Calculated properties

Within PBEsol, chalcopyrite silver aluminum telluride ([110] axis strained uniaxially by +0.8%) (remark: doubtful) is found to have an ε(0) of 10.9.

Within PBEsol, Rb2Zn2OSe2 (C2/m) ([100] axis strained uniaxially by -1%) is found to have an ε(0) of 10.4.

BaB2PbO6 (R-3) was studied in r2SCAN, where its ε(0) equals 12.6.

K2BeGeTe4 (I-4) ((001) plane strained biaxially by +1%) was studied in r2SCAN, where its ε(0) equals 12.4.

Within r2SCAN+D3(BJ), lithium thiophosphate (I-42m) is found to have an ε(0) of 6.4.

wurtzite-stannite MgCu2SiSe4 (+2.4% [010] uniaxial strain, lateral dimensions fixed) was studied in PBEsol (remark: doubtful), where its ε(0) equals 10.6.

Cs2Li2Cd2Te3Se (C2) was studied in PBEsol, where its ε(0) equals 11.0.

Zn4AsPN6 (Cm) ((010) plane strained biaxially by +1%) was studied in PBEsol, where its ε(0) equals 11.4.

BeCu2SiS4 (I-42m) was studied in r2SCAN+D3(BJ), where its ε(0) equals 8.5.

BeCd4Se5 (I-4) was studied in r2SCAN, where its ε(0) equals 10.0.

CsRbMg2As2 (P4mm) was studied in PBEsol (remark: doubtful), where its ε(0) equals 12.1.

Within PBEsol, Zn4SSe2Te (I-4) (remark: doubtful) is found to have an ε(0) of 10.6.